Calculated properties

HSE06 predicts that BaRu2O7 in Ama2 has a theoretical electronic band gap of 0.48 eV.
r²SCAN gives Y3Co13B2 in P6/mmm a maximum atomic magnetic moment μ_max of 1.92 Bohr magnetons, a saturation magnetic polarisation Js of 0.88 T, an abs(P(EF)) of 67 % and an energy of the lowest non-ferromagnetic order relative to the ferromagnetic state of 4 meV per magnetic atom.
r²SCAN predicts that CaRu2O4 in Pnma has a modulus of rigidity of 73 GPa and an E-modulus of 195 GPa.
r2SCAN+rVV10 gives YRuVO6 in Pc an enthalpy of formation of -2.57 eV/atom.